With r2SCAN meta-GGA, we obtain for rhombohedral Al5Ca2Zn12 (space group R-3m) an EFG V_zz (Ca) of 0.25 ×10²¹ V/m², an electric field gradient asymmetry η at the calcium nucleus of 0.00, a Ca quadrupolar coupling magnitude of 0.242 MHz and a highest nuclear quadrupole resonance frequency of calcium of 0.052 MHz.
Calculations on triclinic Cl8CsPb2Ti (space group P-1) with r²SCAN+U+rVV10 yield an EFG V_zz (Cs) of 3.71 ×10²¹ V/m², an electric field gradient asymmetry η at the cesium nucleus of 0.88, a Cs quadrupolar coupling magnitude of 0.308 MHz, a highest nuclear quadrupole resonance frequency of cesium of 0.060 MHz, an EFG V_zz (Pb) of -13.9 ×10²¹ V/m² and an electric field gradient asymmetry η at the lead nucleus of 0.47.
With r2SCAN meta-GGA, we obtain for orthorhombic GePd3Sr4 (space group Pmm2) an EFG V_zz (Ge) of 2.18 ×10²¹ V/m², an electric field gradient asymmetry η at the germanium nucleus of 0.89, a Ge quadrupolar coupling magnitude of 10.3 MHz and a highest nuclear quadrupole resonance frequency of germanium of 1.60 MHz.
Calculations on tetragonal Cl5Cs4In (space group I4) with r²SCAN+rVV10 yield an EFG V_zz (Cs) of -3.67 ×10²¹ V/m², an electric field gradient asymmetry η at the cesium nucleus of 0.80, a Cs quadrupolar coupling magnitude of 0.304 MHz, a highest nuclear quadrupole resonance frequency of cesium of 0.061 MHz, an EFG V_zz (In) of -12.3 ×10²¹ V/m² and an electric field gradient asymmetry η at the indium nucleus of 0.00.
Calculations on SrMg2Ag9 (space group R-3m) with r2SCAN meta-GGA yield an EFG V_zz (Sr) of 2.96 ×10²¹ V/m², an electric field gradient asymmetry η at the strontium nucleus of 0.00, a Sr quadrupolar coupling magnitude of 21.8 MHz, a highest nuclear quadrupole resonance frequency of strontium of 3.63 MHz, an EFG V_zz (Mg) of -0.07 ×10²¹ V/m² and an electric field gradient asymmetry η at the magnesium nucleus of 0.00.
Calculations on rhombohedral MnS2Sn (space group R-3m) with r2SCAN meta-GGA yield an EFG V_zz (S) of 3.17 ×10²¹ V/m², an electric field gradient asymmetry η at the sulfur nucleus of 0.00, a S quadrupolar coupling magnitude of 5.32 MHz and a highest nuclear quadrupole resonance frequency of sulfur of 2.66 MHz.
Calculations on orthorhombic AlGaHfZn (space group Pmmm) with r2SCAN meta-GGA yield an EFG V_zz (Al) of 3.01 ×10²¹ V/m², an electric field gradient asymmetry η at the aluminum nucleus of 0.30, an Al quadrupolar coupling magnitude of 10.7 MHz and a highest nuclear quadrupole resonance frequency of aluminum of 3.14 MHz.
With r2SCAN meta-GGA, we obtain for monoclinic Au8In2Pd (space group C2/m) an EFG V_zz (Pd) of -1.21 ×10²¹ V/m², an electric field gradient asymmetry η at the palladium nucleus of 0.30, a Pd quadrupolar coupling magnitude of 19.4 MHz, a highest nuclear quadrupole resonance frequency of palladium of 5.71 MHz, an EFG V_zz (In) of 4.32 ×10²¹ V/m² and an electric field gradient asymmetry η at the indium nucleus of 0.88.